{"formula": "cubic Ge", "sg": "Fd-3m", "case": "Ga substituting for Ge at an intrinsic stacking fault (ISF) on (111), charge state -1, relative to its bulk site", "xc": "r2SCAN (VASP)", "remark": "not checked against measurements", "site energy at 0.4 Å from the fault center (hexagonal stacking) [eV]": 0.022, "site energy at 2.9 Å from the fault center (hexagonal stacking) [eV]": 0.007, "E_site at d = 3.7 Å from the fault center (cubic layer) [eV]": 0.017, "E_site at d = 10.3 Å from the fault center (cubic layer) [eV]": -0.001}
{"formula": "slab model of the orthorhombic Pca21 Hf0.5Zr0.5O2 (001) surface (free-standing, 5 cation layers)", "case": "[001] polar axis, Hf and Zr on alternating atomic planes, pristine surfaces identified by the unrelaxed slab's polarization", "xc": "LDA on r2SCAN+rVV10 geometries", "remark": "not checked against measurements", "E_rel of the parent crystal (reference: bulk monoclinic P21/c) [meV per cation]": 43.9}
{"formula": "single gas-phase pair of neutral B and Sr atoms", "case": "zero of energy at infinitely separated atoms, lowest electronic state obtained", "xc": "scalar-relativistic r2SCAN", "remark": "not checked against measurements", "E_int at R = 0.4 Å [eV]": 826.4, "E_int at R = 0.45 Å [eV]": 600.6, "E_int at R = 0.5 Å [eV]": 447.1, "E_int at R = 0.6 Å [eV]": 265.0, "E_int at R = 0.7 Å [eV]": 167.0, "E_int at R = 0.8 Å [eV]": 106.8}
{"formula": "wurtzite AlN", "sg": "P6_3mc", "case": "germanium-on-nitrogen substitution (Ge_N), charge +2, spin 3/2, about C3v symmetry, nucleus: N with 4 Al at 1.84 to 1.91 Å, 3.17 Å from the atom with the most spin, mean of 6 alike", "xc": "DD-PBE0 on HSE06 geometries", "isotropic hyperfine parameter A_iso of ¹⁴N [MHz]": 3.42, "axial part b of the ¹⁴N hyperfine interaction (A∥ = a_iso + 2b) [MHz]": 1.25, "e²Qq/h (¹⁴N) [MHz]": 0.26, "N↑ − N↓ in the atom's Voronoi cell [electrons]": 0.068}
{"formula": "the aqueous reaction Br2 + Ge(OH)2(SiH3)2 → GeBr(OH)2(SiH3) + SiH3Br", "case": "undissociated molecules at 1 mol/L in pure water, no explicit solvent", "xc": "r2SCAN-D4/SMD//B3LYP-D4", "remark": "checked against only a few measurements", "ΔrG(25 °C) [kJ mol⁻¹]": -274.1}
{"formula": "gaseous MoOS", "case": "name: oxosulfidomolybdenum", "xc": "ωB97M-V//ωB97X-D3(BJ)", "spin multiplicity of the ground state": 3}
{"formula": "BH2I* dissociation to BH2* + I* at the (111) surface of molybdenum", "xc": "r2SCAN+rVV10//rev-vdW-DF2", "remark": "the same calculation in rev-vdW-DF2 missed its lab check; no saddle was found on the path; a reactant or product has no intact minimum", "top of the proposed energy profile, with the gas-phase reactant as the zero of energy [eV]": -0.69}
{"formula": "one Pb atom on free-standing monolayer 1T-PtS2 with two S vacancies, one in each face and as close as they can be", "xc": "RPBE on r2SCAN+rVV10 geometries", "remark": "the same calculation in r2SCAN+rVV10 missed its lab check; the empty opening is metastable", "E_bind at the most favourable binding site, free-atom reference, positive when bound [eV]": 3.00, "ETS (through-sheet penetration, free atom = 0) [eV]": -0.72}
{"formula": "hydroxylated α-Al2O3(0001), with 15.3 bridging OH per nm², after replacing 5.1 OH per nm² by F", "case": "removal of one surface atom as AlF3(g), 1.37 nm² cell", "xc": "RPBE//r2SCAN+rVV10", "remark": "not checked against measurements; an upper bound", "removal energy of the most easily removed site found, with surface species providing any ligands [eV]": 2.85}
{"formula": "a-InGaZnO4 (low density, 5.24 g/cc)", "case": "In atom (neighbours O at 2.08, 2.09, 2.10, 2.16 and 2.34 Å; nearest metal Ga at 2.99 Å; 2.96 Å from the defect) at an O vacancy holding two H (charge +1; as two H on metals; the missing O was bonded to 2 Ga and 2 Zn; nearest metals Ga at 1.8 Å, Zn at 2.1 Å, Ga at 2.7 Å, Zn at 3.0 Å and Zn at 3.6 Å)", "xc": "r2SCAN", "remark": "a learned potential made the glass; the structure isn't a minimum in HSE06; this method's Ga and In couplings were 30 to 70% too small in two measured radicals; the isotropic part lacks core polarization; this form is never the stable one in HSE06", "¹¹⁵In Fermi contact hyperfine coupling [MHz]": -40.6, "A_min(¹¹⁵In) (hyperfine principal value of smallest magnitude) [MHz]": -39.7, "intermediate-magnitude principal value of the ¹¹⁵In hyperfine tensor [MHz]": -40.2, "¹¹⁵In hyperfine coupling tensor principal component (largest in magnitude) [MHz]": -41.8}
{"formula": "amorphous In-Ga mixed oxide with a molar In-to-Ga ratio of 1:1", "case": "O atom (bonded to 2 In and 2 Ga; 2.73 Å from the defect) at an O vacancy holding one H (charge +1; as H on metal; the missing O was bonded to 1 In and 2 Ga; nearest metals Ga at 1.8 Å, Ga at 2.2 Å, In at 2.5 Å, Ga at 2.8 Å and In at 3.6 Å)", "xc": "r2SCAN", "remark": "such values missed their lab check; a learned potential made the glass", "¹⁷O QCC (C_Q) [MHz]": -3.00, "quadrupolar asymmetry": 0.82}
{"formula": "BH2F(ads) on Rh(211)", "xc": "detailed balance with unit sticking on rev-vdW-DF2", "remark": "this method missed its lab check on binding energies; some starts fell apart, so it may be short-lived", "lg(k_des/s⁻¹) at T = 200 °C": -6.0, "lg(k_des/s⁻¹) at T = 300 °C": -2.1, "lg(k_des/s⁻¹) at T = 400 °C": 0.6}
{"formula": "bare W(110)", "case": "H2O adsorbed on a full inhibitor layer of hexamethyldisilazane (bound by SiMe3(NHSiMe3) → Si2C6H18N* + ½ H2; 2.0 per nm²), 1.48 nm² cell", "xc": "transition-state theory on r2SCAN+rVV10", "remark": "this method missed its lab check on layers' densities and losses; includes a rearrangement of the surface; some of the layer's molecules broke further as it was packed", "Ea(molecular desorption, 250 °C) in the Arrhenius rate law [eV]": 0.60, "log10(ν_des / s⁻¹) for desorption of the intact molecule at 250 °C": 16.8, "log10(k_des/s⁻¹) for molecular desorption at 150 °C": 9.6, "log10(k_des/s⁻¹) for molecular desorption at 250 °C": 11.0, "log10(k_des/s⁻¹) for molecular desorption at 350 °C": 11.9, "log10(k_des/s⁻¹) for molecular desorption at 450 °C": 12.6}
{"formula": "monoclinic HfO2", "sg": "P21/c", "case": "N on O's site next to interstitial Cu, in its lowest form at each charge", "xc": "DD-r2SCAN", "remark": "not checked against measurements", "relaxation volume of the defect with charge 0 [Å³]": 8.3, "dE_f/dε for biaxial strain in the (001) plane, tension positive, q = 0 [meV/%]": -136, "dE_f/dε (uniaxial stress ∥ [100], tensile ε > 0, q = 0) [meV/%]": -59}
{"formula": "OH-terminated amorphous SiO2 (4.1 OH nm⁻²)", "case": "C atom (in C6H15O3Si; bonded to 3 H and C; one of 3 alike) of the adsorbed product of the step O-H* + Si(OEt)4 → O-Si(OEt)3* + EtOH, adsorbate coverage of 0.69 per nm²", "xc": "r2SCAN on r2SCAN+rVV10 geometries", "remark": "one small patch, and a learned potential made the glass; the surface is metastable, as it has a lower form; the product may have lower forms", "ground-state QTAIM charge of C [e]": 0.05, "q_Bader(C) with the core hole (hole charge included) [e]": -1.10, "extra electrons in the adsorbate's Bader volumes with the core hole relative to the ground state (overestimate of charge transfer)": 0.04, "difference between the highest and lowest initial-state C 1s shifts of like atoms [eV]": 0.33}
{"formula": "NO adlayer on the Hf/N-terminated HfN(100) surface", "case": "A = 1.03 nm²", "xc": "RPBE//rev-vdW-DF2", "remark": "not checked against measurements; the surface itself rearranges", "E_ads per adsorbate at 5.8 nm⁻² (average, negative = bound) [eV]": -2.10, "E_ads per adsorbate at 6.8 nm⁻² (average, negative = bound) [eV]": -1.87}
{"formula": "2-QL In2S3 film (α-In2Se3 prototype) with AbBcA–BaCcB stacking and an octahedral–octahedral interface", "case": "sites labeled bottom to top, uppercase for anions, external vertical field D/ε0, upward taken as positive, frozen geometry, potential in the vacuum above minus that below, external linear potential removed", "xc": "rev-vdW-DF2", "remark": "not checked against measurements", "potential step at an applied field of 2 V/nm [mV]": 3201.6}
{"formula": "bare β-Ga2O3(010)", "xc": "r2SCAN on r2SCAN+rVV10 geometries", "remark": "the surface is metastable, as it has a lower form", "out-of-plane electronic dielectric constant at the center of a thin slab": 3.9}
{"formula": "Cu2O(100) with 5.6 bridging OH/nm² (model of native copper oxide)", "case": "reaction HfCl4 → HfCl3* + Cl* at a full inhibitor layer of 3-hexyne (bound by hexyne + H* → C6H11*; 2.8 per nm²), less one molecule per cell,, supercell area of 1.43 nm²", "xc": "rev-vdW-DF2//r2SCAN+rVV10", "remark": "not checked against measurements; from a constrained structure, not a true saddle", "transition-state level, with the zero of energy at the separated reactants [eV]": -0.86, "Ea from the adsorbed state [eV]": 0.10, "ΔETS = ETS(with inhibitor) − ETS(without inhibitor), best site on each surface [eV]": -0.05}
{"formula": "bare Co(0001)", "case": "C atom (bonded to 3 H and Si; one of 3 alike) of intact adsorbed SiMe3Cl, coverage 1.19 per nm²", "xc": "r2SCAN+rVV10", "remark": "at best metastable, as a reacted form is lower", "C-H bond length (min) [Å]": 1.09, "largest bonded C–H distance [Å]": 1.10, "carbon–silicon bond length [Å]": 1.85, "vertical offset Δz from the highest non-H atom of the pre-adsorption surface [Å]": 3.6}
{"formula": "gas-phase abstraction Cu(acac)2 + H → Cu(CH3C(O)CHC(CH2)O)(acac) + H2", "case": "acac: acetylacetonate", "xc": "transition-state theory with Eckart tunneling on PW6B95-D3(BJ)//ωB97X-D3(BJ)", "remark": "not checked against measurements", "log10 k at 100 °C (high-pressure limit, k in cm³ molecule⁻¹ s⁻¹)": -12.9, "log10 k at 200 °C (high-pressure limit, k in cm³ molecule⁻¹ s⁻¹)": -12.4, "log10 k at 300 °C (high-pressure limit, k in cm³ molecule⁻¹ s⁻¹)": -12.0, "log10 k at 400 °C (high-pressure limit, k in cm³ molecule⁻¹ s⁻¹)": -11.7}
{"formula": "the first transition state in the aqueous cleavage of the Si-F bond of Si(OSiH3)3-F (a cluster model of fluorinated SiO2) by water (helped by HF)", "case": "3 further explicit waters, etchant at 1 mol/L, associative path; at this point: Si-O forms and H transfer", "xc": "ωB97M-V/SMD//B3LYP-D4", "Si(central)–F(leaving) Wiberg index": 0.50, "IAO-derived charge of the silicon center [e]": 1.91, "net atomic charge of the leaving F from IAO population analysis [e]": -0.61, "Wiberg bond index of the forming Si–O bond": 0.37}
{"formula": "thermal ALD of Ir on Ir(111) from Ir(acac)(CO)2, then (CH3)3CNH2", "case": "doses: 10 Pa for 2 s then 100 Pa for 10 s, with 5 s purges, acac: acetylacetonate", "xc": "a mean-field microkinetic model on RPBE//rev-vdW-DF2 (worse than guessing on published processes)", "remark": "this model missed its lab check; the model has no sink for the precursor's carbon, so any that stays limits growth; no growth of Ir, with solid C favoured; that may be false, as this functional puts deposition too far uphill", "net Ir GPC at 100 °C [atoms/nm²]": 0.00, "net Ir GPC at 200 °C [atoms/nm²]": 0.00, "net Ir GPC at 300 °C [atoms/nm²]": 0.00, "net Ir GPC at 400 °C [atoms/nm²]": 0.00}
{"formula": "wz-Al0.75Sc0.25N with a cation-site Y concentration of 16.7%", "case": "(0001) layer under equibiaxial strain of +2%, one Al28Sc12Y8N48 special quasi-random cell, domain-wall-free polarity inversion through the h-BN-like layered structure", "xc": "HSE06 on r2SCAN+rVV10 geometries", "computed energy band gap (at the transition state) [eV]": 2.4}
{"formula": "dissociative electron attachment to gas-phase MoH2F3 yielding MoH2F2⁻ + F", "xc": "B2GP-PLYP-D3(BJ)//ωB97X-D3(BJ)", "remark": "not checked against measurements; a ground state's spin is unsure", "thermochemical threshold at 0 K [eV]": 2.98}
{"formula": "gaseous SnMe2F2⁻", "case": "doublet, anion of: difluorodimethyltin", "xc": "ωB97X-D3(BJ)", "Hirshfeld charge on Sn [e]": 0.31, "q_Hirshfeld per Me ligand [e]": -0.22, "Hirshfeld charge on each F atom [e]": -0.43, "Hirshfeld spin population on the Sn atom": 0.66, "Hirshfeld spin population of each methyl group bound to the central atom": 0.08, "Hirshfeld spin density on each fluorine atom": 0.09}
{"formula": "native cobalt oxide, modelled as wurtzite CoO(0001) with 5.7 bridging OH/nm²", "case": "reaction MoCl5 → MoCl4* + Cl*, 1.40 nm² periodic slab, gas held at 10 Pa", "xc": "transition-state theory on r2SCAN+rVV10", "remark": "this method missed its lab check on sticking probabilities; a higher saddle may lie on the way; a lower path may exist; its electronic state is in doubt; other bonds change too", "base-10 logarithm of the reverse rate coefficient in s⁻¹ at 250 °C": 9.7}
{"formula": "the first intermediate in the aqueous cleavage of the Si-N bond of Si(NH2)2-NH in the ring Si(NH2)2NH(SiH2NH) (a cluster model of silicon nitride) by acid hydrolysis with H3O⁺", "case": "3 further explicit waters, etchant at 1 mol/L, associative path; at this point: adduct", "xc": "B3LYP-D4/C-PCM", "r(Si–N_leaving) [Å]": 1.843, "length of the new Si-O bond [Å]": 1.774, "angle between the newly bound group and the leaving group at the reaction center [°]": 94}
{"formula": "Si-terminated fluorite NiSi2(111) with an ordered adlayer of one H atom per primitive surface cell", "case": "cleaved so that the top layer lies 0.78 Å above the next layer, (Ni), 1×1 cell", "xc": "PBEsol + Boltzmann transport", "remark": "the same calculation in r2SCAN missed its lab check on pure metals; the layer's order was imposed; the layer has no moiré or disorder to scatter from", "diffusivity of surface scattering, 1 - p (0 if perfectly specular)": 0.503, "(ρ_film − ρ0)·t/2 for a thick film with two identical surfaces [μΩ cm nm]": 14.26}
{"formula": "RuHCl3/RuAl(100) (Al-terminated)", "xc": "rev-vdW-DF2", "net QTAIM charge on the adsorbate [e]": -2.69, "ΔΦ (after minus before adsorption) at one adsorbate per 1.07 nm² [eV]": 1.10, "highest harmonic wavenumber of the adsorbate [1/cm]": 1762}
{"formula": "clean TiO2 anatase (101)", "case": "ordered monolayer of the carboxylic acid C5H10O2 (R-COOH → RCOO* + H*, R = butyl, H* on a surface anion), areal density 2.58 nm⁻², 1-molecule supercell", "xc": "rev-vdW-DF2", "remark": "this kind of calculation missed its lab check", "d_SAM (top uncoated-surface atom to top adsorbate atom, excl. H) [Å]": 3.6}
{"formula": "polar orthorhombic (Pca21) HfO2 with Si on 6.25% of the cation sites", "case": "(111) film at 0% biaxial strain, one quasi-random Hf30Si2O64 cell", "xc": "r2SCAN+rVV10", "remark": "not checked against measurements", "mean static k value at fixed strain": 23.3, "out-of-plane static relative permittivity of the film, strain-clamped": 23.7, "mean optical dielectric constant": 4.64, "long-axis (a) static dielectric constant, strain-clamped": 18.5, "ε22(0), electronic plus ionic, at fixed strain": 25.6, "low-frequency dielectric constant along [001], the polar axis, at constant strain": 25.8}